{"formula": "CdHg3S4", "sg": "R3m", "xc": "Stillinger-Weber (force field)", "bulk modulus B_0 [GPa]": 67}
{"formula": "Ca2PtNi3", "sg": "R-3m", "xc": "vdW-DF-cx", "formation energy from the elements [eV atom⁻¹]": -0.45}
{"formula": "Hg2Mg3Se4Te", "sg": "Imm2", "xc": "DFT-PBEsol", "remark": "doubtful", "direction-averaged hole mass m_h (harmonic mean) [m₀]": 0.199}
{"formula": "ZrPd2Ge3", "sg": "I4/mmm", "xc": "PET-OMat-S (machine-learned potential)", "min. optical phonon freq. at Γ (imag. as negative) [cm-1]": -73.02}
{"formula": "Ti2NiF9", "sg": "P-3m1", "xc": "DFT-PBEsol", "min. optical phonon freq. at Γ (imag. as negative) [cm-1]": 54.25}
{"formula": "Sr2PtCoSi2", "sg": "P-4m2", "xc": "DFT (LDA)", "formation energy from the elements [eV atom⁻¹]": -0.67}
{"formula": "Nb2Ti4Ta3", "sg": "P-3m1", "xc": "DFT (LDA)", "density of states N(E) averaged over approximately E_F ± 0.2 eV [states/eV per atom]": 1.822}
{"formula": "ZrMnSb", "sg": "P4/nmm", "xc": "DFT-r2SCAN", "D_calc [g/cm3]": 7.811, "mean distance to the closest neighbouring atom [Å]": 2.656, "a [Å]": 4.238, "cell length c [Å]": 6.342, "average distance from the Zr site to its 4 nearest neighbors [Å]": 2.719}
{"formula": "PbVO3", "sg": "P2_1/m", "xc": "AM05+U", "calculated E_gap [eV]": 1.55}
{"formula": "Ga2Al4AsBi5", "sg": "P3m1", "case": "lattice parameters set to Ga2Al4AsSb5 values", "xc": "DFT-r2SCAN", "modulus of rigidity (Hill average) [GPa]": 27.46, "modulus of elasticity (Hill average) [GPa]": 72.35, "elastic constant C11 [GPa]": 107.9, "elastic constant C12 [GPa]": 50.04, "elastic constant C13 [GPa]": 40.26, "elastic constant C33 [GPa]": 117.9}
{"formula": "PbAt2", "sg": "R-3m", "xc": "r2SCAN+rVV10+SOC", "effective mass of electrons [m₀]": 0.12}
{"formula": "MnCoNbSi2", "sg": "I-4m2", "xc": "SOGGA", "remark": "not the ground state", "average volume per atom [A^3/atom]": 12.8}
{"formula": "TaPdTe4", "sg": "Cm", "xc": "r2SCAN+rVV10", "density of states N(E) averaged over approximately E_F ± 0.2 eV [states/eV per atom]": 0.536}
{"formula": "Cu2NiO2", "sg": "C2/c", "case": "spins parallel", "xc": "PBEsol+U", "maximum atom-resolved spin moment [μB]": 1.612}
{"formula": "Ag2ZnSnS3Te", "sg": "Cm", "case": "+4.5% shear deformation between [100] and [010]", "xc": "DFT-r2SCAN", "strain energy per atom [meV atom⁻¹]": 1.316, "σ_shear [GPa]": 0.376}
{"formula": "ordered HgTe0.5S0.5", "sg": "P1", "case": "ε_[100] = +3.6%, uniaxial", "xc": "DFT-PBEsol", "strain energy per atom [meV atom⁻¹]": 2.140, "uniaxial normal stress (compression negative) [GPa]": 0.698}